[DFT (r2SCAN)] Ir5Ru3 [P4/mmm]: lowest optical phonon frequency at Γ (imaginary shown as negative) = 77.61 1/cm
[DFT-PBEsol] Ga5PAs2Sb2 [Imm2]: lowest optical phonon frequency at Γ (imaginary shown as negative) = 50.42 1/cm
[SevenNet-l3i5 (machine-learned potential)] Zn2Si2P3Sb [C2]: lowest optical phonon frequency at Γ (imaginary shown as negative) = 83.46 1/cm
[HSE12s] CaPdAlSi2 [I-4m2]: lowest optical phonon frequency at Γ (imaginary shown as negative) = 90.16 1/cm
[DFT-PBEsol] chalcopyrite silver aluminum sulfide [I-42d]: lowest optical phonon frequency at Γ (imaginary shown as negative) = 34.83 1/cm, orientation-averaged phonon thermal conductivity at room temperature = 1.255 W/m·K, κL perpendicular to c at room temperature = 1.305 W/m·K, κph ∥ c at room temperature = 1.155 W/m·K, lattice thermal conductivity (κxx + κyy + κzz)/3 at room temperature with one isotope per element = 1.260 W/m·K
[DFT-PBEsol] SnSi3 [Pmn21]: lowest optical phonon frequency at Γ (imaginary shown as negative) = 59.19 1/cm, orientation-averaged phonon thermal conductivity at room temperature = 34.27 W/m·K, lattice thermal conductivity (κxx + κyy + κzz)/3 at room temperature with one isotope per element = 37.33 W/m·K
[r2SCAN+rVV10] ZrHf2SSe5 [P3m1], 1.5 GPa: lowest optical phonon frequency at Γ (imaginary shown as negative) = 22.66 1/cm
[DFT (r2SCAN)] cubic Laves phase TaCr2, [111] axis strained uniaxially by -1%: lowest optical phonon frequency at Γ (imaginary shown as negative) = 154.6 1/cm
[DFT (r2SCAN)] CaPdF6 [Fm-3m], +3% biaxial strain in the (111) plane, other dimensions held: lowest optical phonon frequency at Γ (imaginary shown as negative) = 38.38 1/cm, mean electronic dielectric constant ε∞ = 2.203, zero-frequency electronic refractive index (directional average) = 1.484, linear birefringence (e-ray index minus o-ray index) = -0.005
[DFT-PBEsol] Ti2TaNbC4 [Pmmm]: lowest optical phonon frequency at Γ (imaginary shown as negative) = 138.0 1/cm, λe-ph = 0.490, electron mean free path (EMFP) at room temperature = 6.740 nm
[DFT (r2SCAN)] MgZn3Se4 [Pmm2]: lowest optical phonon frequency at Γ (imaginary shown as negative) = 59.36 1/cm, orientation-averaged phonon thermal conductivity at room temperature = 12.91 W/m·K, lattice thermal conductivity (κxx + κyy + κzz)/3 at room temperature with one isotope per element = 13.54 W/m·K
[r2SCAN+D3(BJ)-ATM] Hf3SnO8 [I-42m]: lowest optical phonon frequency at Γ (imaginary shown as negative) = 42.92 1/cm, mean electronic dielectric constant ε∞ = 4.671, zero-frequency electronic refractive index (directional average) = 2.161, linear birefringence (e-ray index minus o-ray index) = -0.093